Computed values

orthorhombic molybdenum mononitride (No. 62), H bound to the Mo vacancy by r2SCAN (remark: not checked against measurements) -> log₁₀ c_v for 50% H trapping at 100 °C (c_v in vacancies per host atom) -21.4, log₁₀ c_v for 50% H trapping at 400 °C (c_v in vacancies per host atom) -12.1, log₁₀ c_v for 50% H trapping at 800 °C (c_v in vacancies per host atom) -7.7
In at the metal/ceramic-type coincidence boundary joining Cu(111) to the Si-terminated (111) face of 3C-SiC, solute coverage 1 atom per 0.72 nm², 13:9 coincidence cell, 13.9° rotation, SiC strained -1.4% and -1.4% by PBEsol (remark: not checked against measurements; an idealized interface, with no sites tried inside the SiC) -> minimum segregation energy over all sites, relative to a substitutional site in bulk Cu (negative if bound) -0.05 eV
surface reaction IrH(PF3)3_ads → IrH(PF3)2_ads + PF3_ads at the Al/Ir-terminated (110) surface of IrAl by r²SCAN+rVV10//rev-vdW-DF2 (remark: this method puts whole depositions too far uphill) -> reaction energy at infinite separation of the adsorbed species -0.89 eV
gaseous SnCl3(NEt2)⁻, doublet, anion of: trichloro(diethylamido)tin by ωB97X-D3(BJ) -> zero-point energy 3.864 eV
hydroxylated monoclinic ZrO2(-111) with 4.5 bridging OH nm⁻², reaction [C6H6N]* + Ru(tmm)(CO)3 → [C6H6N]Ru(tmm)(CO)2* + CO (Ru(tmm)(CO)3 = tricarbonyl(trimethylenemethane)ruthenium) at a full inhibitor layer of aniline (bound by aniline + OH* → C6H6N* + H2O; 2.3 per nm²), surface cell area 1.33 nm², p = 10 Pa by transition-state theory on r²SCAN+rVV10 (remark: not checked against measurements; an unconfirmed saddle; the separated products may be too high; with estimated vibrations) -> lg(r_net / s⁻¹) per site, competing pathways excluded, T = 150 °C -14.7, lg(r_net / s⁻¹) per site, competing pathways excluded, T = 250 °C -12.0, lg(r_net / s⁻¹) per site, competing pathways excluded, T = 350 °C -10.1
gas-phase dissociative ionization e⁻ + SiMe3(NiPr2) → SiMe2(NiPr2)⁺ + CH3 + 2 e⁻ by B2GP-PLYP-D3(BJ)//ωB97X-D3(BJ) (remark: not checked against measurements) -> thermochemical reaction threshold ΔE(0 K) 8.89 eV
monoclinic HfO2 (P21/c), C on O's site, charge -2, at a 4-fold site of O, C1 symmetry, local vibrational mode: the only one by PBEsol at r²SCAN's lattice (remark: its lab check passed, but had no case like this; may lie within the host's longitudinal optical band) -> harmonic wavenumber 841 cm⁻¹
a-InGaO (In:Ga = 2:1), In atom (bonded to 6 O; 3.44 Å from the defect) at an O vacancy holding one H (charge +1; as H on metal; the missing O was bonded to 2 In and 1 Ga; nearest metals In at 2.0 Å, In at 2.1 Å, Ga at 2.8 Å, In at 3.1 Å and Ga at 3.2 Å) by r2SCAN (remark: such values missed their lab check, which had only other elements; a learned potential made the glass; includes a lasting rearrangement of the glass) -> ¹¹⁵In nuclear quadrupole coupling constant (C_Q) 150 MHz, electric field gradient asymmetry parameter 0.89